First-principles data

1. the third transition state in the aqueous cleavage of the Ga-O bond of Ga(OH)2(H2O)-OGa(OH)2(H2O) (a cluster model of Ga2O3) by HF2⁻ with NH4⁺, 3 further explicit waters, etchant at 1 mol/L, its parts already together, a path on which the metal first binds the new group; at this point: Ga-O breaks: B3LYP-D4/C-PCM Ga-O distance (bond to the leaving group) 2.832 Å, magnitude of the imaginary frequency 140 cm-1
2. intermediate 2 of the GaF₂(H₂O)-OGa(OH)₂(H₂O) + HF₂⁻ reaction in water (Ga–O scission, cluster model of Ga₂O₃), 3 further explicit waters, etchant at 1 mol/L, a path on which the metal first binds the new group; at this point: with the bond whole and a new group other than water on the metal: B3LYP-D4/C-PCM Ga-O distance (bond to the leaving group) 2.009 Å